Simulation summary

[r2SCAN meta-GGA] monoclinic Be2MgTe3(010) surface (Cc), 18.9 Å slab: ionisation energy = 5.53 eV
[TASK] monoclinic ordered In0.5Al0.5Se(100) surface (C2/c), 12.0 Å slab: ionisation energy = 5.48 eV